Computed values

HfO2 [Pca21], In on Hf's site, charge -2, spin 1/2, about C1 symmetry, nucleus: O with 3 Hf at 2.05 to 2.14 Å, 2.55 Å from the atom with the most spin by HSE06 (remark: this charge is never the stable one; the electron may be partly the host's own) → atomic p spin population ρp (PAW sphere) 0.017 electrons
alpha-Al2O3 [R-3c, rhombohedral], chromium atom occupying an aluminum lattice site, charge -2, spin 5/2, about C3 symmetry, nucleus: O with 3 Al at 1.78 to 1.87 Å, 2.5 Å from the atom with the most spin, mean of 3 alike by HSE06 → atomic p spin population ρp (PAW sphere) 0.016 electrons
monoclinic ZrO2, complex of a titanium atom occupying a zirconium lattice site and a hafnium atom occupying a zirconium lattice site, charge -1, spin 1/2, about C1 symmetry, nucleus: O with 1 Ti at 2.03 Å and 2 Zr at 2.04 to 2.11 Å, 2.03 Å from the atom with the most spin by HSE06 → atomic p spin population ρp (PAW sphere) -0.003 electrons
HfZrO4 [Pc, monoclinic], complex of an interstitial hydrogen atom and a gallium atom occupying a hafnium lattice site, polar orthorhombic phase, Hf and Zr in alternate (001) planes, charge +1, spin 1/2, about C1 symmetry, nucleus: O with 2 Hf at 2.10 to 2.18 Å, 1 Zr at 2.25 Å and 1 O at 2.27 Å, 2.27 Å from the atom with the most spin by HSE06 (remark: a lower, rearranged state exists) → atomic p spin population ρp (PAW sphere) 0.327 electrons